First-principles data

We ran optB88-vdW//rev-vdW-DF2 on the formation of MoO2Br* and HBr* from MoO2Br2* and H* on the (001) facet of β-Mo2N terminated by both molybdenum and nitrogen (remark: this method puts whole depositions too far uphill) and found that its reaction energy (each species adsorbed separately) is 2.26 eV.

We ran optB88-vdW//rev-vdW-DF2 on the surface reaction CH3I* → CH3* + I* on the Al-terminated γ-TiAl(110) surface (remark: not checked against measurements) and found that its reaction energy (each species adsorbed separately) is -1.17 eV.

When cyclo[C(CH3)(NCH3)N(CH3)Si]* → SiC(CH3)(NCH3)2* on Ir(111) is calculated with rev-vdW-DF2 (remark: not checked against measurements), the reaction energy (each species adsorbed separately) is 2.24 eV.

We ran optB88-vdW//r2SCAN+rVV10 on the reaction HfCl4 → HfCl3* + Cl* at a full inhibitor layer of hexanethiol (bound by HexSH → C6H13S* + ½ H2; 6.1 per nm²), less one molecule per cell, on bare (110) face of tungsten (1.48 nm² cell) (remark: not checked against measurements; the inhibitors move aside, over an unknown barrier; the reference layer relaxed to a lower form) and found that its reaction energy (from the separated reactants to the adsorbed products) is -0.55 eV.

When the reaction Ru(tmm)(CO)3 → Ru(tmm)(CO)2* + CO* (Ru(tmm)(CO)3 = tricarbonyl(trimethylenemethane)ruthenium) at a full inhibitor layer of (dimethylamino)trimethylsilane (bound by SiMe3(NMe2) → SiC5H14N* + ½ H2; 1.9 per nm²) on bare (0001) face of ruthenium (1.57 nm² cell) is calculated with optB88-vdW//r2SCAN+rVV10 (remark: not checked against measurements; the inhibitors move aside, over an unknown barrier), the reaction energy (from the separated reactants to the adsorbed products) is -2.32 eV.

We ran optB88-vdW//rev-vdW-DF2 on OOH(ads) → O2(ads) + H(ads) on the Rh(111) surface (remark: not checked against measurements; a bond is so stretched that an adsorbate may be little more than its pieces) and found that its reaction energy (each species adsorbed separately) is -0.38 eV.

We ran RPBE//rev-vdW-DF2 on the surface reaction H2* + I* → HI* + H* on the Al-terminated Al3Ti(110) surface (remark: not checked against measurements) and found that its reaction energy (each species adsorbed separately) is 1.30 eV.

We ran RPBE//rev-vdW-DF2 on decomposition of adsorbed Mo(C2H4)I3 to adsorbed MoI3 and adsorbed C2H4 on the Mo(110) surface (remark: this method puts whole depositions too far uphill; a bond is so stretched that an adsorbate may be little more than its pieces) and found that its reaction energy (each species adsorbed separately) is -0.40 eV.

We ran HSE06-D3(BJ)//r2SCAN+rVV10 on the ligand transfer O* + SOCl2 → O-SOCl* + Cl*, which hands Cl to a top Ni atom (originally bonded to 5 O) on bare (100) facet of NiO (1.38 nm² cell) (remark: not checked against measurements) and found that its reaction energy (from the separated reactants to the product) is -1.34 eV.

When the reaction CH3NCCH2* → CH2CNCH2* + H* on Si-terminated IrSi(011) (axes b < a < c) is calculated with r2SCAN+rVV10//rev-vdW-DF2 (remark: not checked against measurements), the reaction energy (each species adsorbed separately) is 0.79 eV.

We ran r2SCAN+rVV10//rev-vdW-DF2 on CH3CHCHC(CH3)O_ads → CH3CCHC(CH3)O_ads + H_ads on aluminum-terminated RuAl(100) (remark: not checked against measurements) and found that its reaction energy (each species adsorbed separately) is 1.19 eV.

When the reaction Ru(EtCp)2 → C14H17Ru* + H* (by C-H scission, on the surface's metal atoms; Ru(EtCp)2 = bis(ethylcyclopentadienyl)ruthenium) at a full inhibitor layer of trimethoxy(phenyl)silane (bound by SiPh(OMe)3 → SiC8H11O2* + CH3O*; 1.1 per nm²), less one molecule per cell, on TiN (100), bare (1.78 nm² cell) is calculated with r2SCAN+rVV10 (remark: not checked against measurements; other bonds change too), the reaction energy (from the separated reactants to the adsorbed products) is -0.36 eV.

We ran RPBE//r2SCAN+rVV10 on the reaction H2(g) + CH3* → H* + CH4(g) (exchange with a surface group; the molecule's H atom bonds to the surface group's C atom, and the rest of the molecule stays on the surface) at a surface Ga atom on otherwise bare GaN(11-20) (a neighbouring N bears H, 1.14 nm² cell) (remark: not checked against measurements) and found that its reaction energy (from the separated reactants to the separated products) is 0.00 eV, its reaction energy (from the separated reactants to the adsorbed products, before desorption) is 0.17 eV and its desorption energy of the gaseous product is -0.17 eV.

When the etch step (*Ge)2(*SiF)SiF → the surface without it + SiF2(g) (SiF2 leaving, with its neighbour's F; Ge in place of two of the site's Si neighbours) on Si(100)-(2×1):F with one F on each dimer atom (1.18 nm² cell) is calculated with HSE06-D3(BJ)//r2SCAN+rVV10 (remark: r2SCAN+rVV10 missed its lab check on desorption; for the first to leave a perfect terrace), the reaction energy (to the separated products) is 4.61 eV.

We ran RPBE//rev-vdW-DF2 on the TiF4* + H* reaction yielding TiF3* + HF* on the Si-terminated (021) face of TiSi2 in the C49 structure (axis convention a < c < b) (remark: this method puts whole depositions too far uphill; the surface itself rearranges) and found that its reaction energy (each species adsorbed separately) is 1.11 eV.

We ran r2SCAN+rVV10//rev-vdW-DF2 on CH2CHC(O)CHCCHC(ads) → CHCHC(O)CHCCHC(ads) + H(ads) on the Ni(111) surface (remark: not checked against measurements) and found that its reaction energy (each species adsorbed separately) is 0.09 eV.

We ran r2SCAN+rVV10//rev-vdW-DF2 on the reaction H2O* + O* → 2 OH* on Al-terminated θ-CuAl2(001) (remark: not checked against measurements) and found that its reaction energy (each species adsorbed separately) is -0.57 eV.

We ran optB88-vdW//rev-vdW-DF2 on CH3C(CH)NH2(ads) → CH3C(C)NH2(ads) + H(ads) on the Co(0001) surface (remark: not checked against measurements) and found that its reaction energy (each species adsorbed separately) is -0.08 eV.

We ran optB88-vdW//rev-vdW-DF2 on the reaction HCN* → CH* + N* on Si-terminated Mo3Si(110) (remark: not checked against measurements) and found that its reaction energy (each species adsorbed separately) is 0.05 eV.

We ran rev-vdW-DF2//r2SCAN+rVV10 on the reaction BuPO3H2 → O2P(OH)Bu* + H* (by O-H scission; BuPO3H2 = butylphosphonic acid) on disordered RuO2 layer on Ru(0001), with 3.8 OH per nm² (a model of ruthenium's native oxide) (1.57 nm² cell) (remark: not checked against measurements; its electronic state is in doubt; one patch of a glass that a learned potential made) and found that its reaction energy (from the separated reactants to the adsorbed products) is -1.67 eV.

When the fragmentation of surface-bound CH3NH into surface-bound CH3 and NH on the silicon-terminated (10-11) face of MoSi2 in its hexagonal form is calculated with optB88-vdW//rev-vdW-DF2 (remark: not checked against measurements), the reaction energy (each species adsorbed separately) is -0.35 eV.

We ran ωB97M-V//r2SCAN+rVV10 on the etch step SF4(g) → 2 F (each on 1 Hf) + SF2 (on 1 O) (SF4 breaking its S-F bond) on bare amorphous HfO2 (1.19 nm² cell) (remark: not checked against measurements; one patch of a glass that a learned potential made) and found that its reaction energy (from the separated reactants to the product) is -3.65 eV.

When the reaction Ti-O + HF → Ti-F + H-O of one molecule with one Ti-O bond in TiO2 in non-crystalline form (at one 1.78 Å bond picked for a low transition state, with the attacked Ti bonded to 5 O, and the leaving O to 2 Ti at an angle of 131° to the bond) is calculated with r2SCAN on r2SCAN+rVV10 geometries (remark: the same calculation in r2SCAN+rVV10 missed its lab check on reaction energies; a learned potential made the glass; other bonds change too; the search is unsure in glasses with a metal; the attacked bond doesn't fully break; the energy may include a settling of the glass), the reaction energy (from the free gas and the empty glass, negative if favourable) is -0.63 eV.

When the reaction O-SiH(NMe2)2* → O-SiH2(NMe2)* + MeN=CH2 (β-hydride elimination; following O-H* + SiH(NMe2)3 → O-SiH(NMe2)2* + HNMe2; the grafted Si is bonded to one O of the surface) on OH-covered a-SiO2 with 4.1 OH nm⁻² (1.45 nm² cell) is calculated with ωB97M-V//r2SCAN+rVV10 with a CCSD(T) cluster correction (remark: not checked against measurements; one patch of a glass that a learned potential made), the reaction energy (to the separated products) is 2.21 eV, the reaction energy (to the adsorbed products, before desorption) is 1.49 eV and the desorption energy of the gaseous product is 0.72 eV.